amorphous SiO₂ slab bearing 4.1 OH per square nanometer of surface, band of the bend of OH bonded to Si (mixed with the rock of CH3 bonded to N; 2 modes per cell) at the reacting site after the step O-H* + O-Hf(C5H5)(NMe2)2* → (O)2Hf(C5H5)(NMe2)* + HNMe2 (earlier: HfCp(NMe2)3 binds at O-H and loses NMe2 as HNMe2), slab model with a cell area of 1.5 nm² / rev-vdW-DF2 (remark: not checked against measurements; one small patch, and a learned potential made the glass; the product may have lower forms) / infrared band strength per cell for out-of-plane polarisation 51 km/mol
wurtzite-structure Zn₀.₆₇Mg₀.₃₃O with 2.08% cation-site occupancy by zirconium and 2.08% charge-compensating metal-site vacancies, zero stress, one Zn₃₀Mg₁₆ZrO₄₈ special quasirandom structure (SQS), single-domain / DFT-PBEsol (remark: not checked against measurements) / piezoelectric tensor element e33 1.74 C/m2 / piezoelectric tensor element e31 -0.57 C/m2 / piezoelectric tensor element e15 -0.40 C/m2 / effective piezoelectric stress coefficient e31,f of a clamped film -1.77 C/m2
zinc-blende GaAs (space group F-43m), B migration by the vacancy mechanism, path: the lowest for long-range travel, on Ga's site, paired with a vacancy of Ga, charge -3 / DFT-PBEsol / E_m 2.79 eV
an adlayer of CH3C on Si-terminated PtSi(011) (axes b < a < c), 1.58 nm² cell / rev-vdW-DF2 (remark: the surface itself rearranges) / work function Φ at 8.9 nm⁻² 3.75 eV / Bader net charge per adsorbed species (mean) at 8.9/nm² -1.32 e